DFT results

SevenNet-l3i5 (machine-learned potential) gives La2PTe (#166) a bulk modulus of 60 GPa.
PBEsol predicts that ZrTi2WC4 (#160) has a bulk modulus of 286 GPa.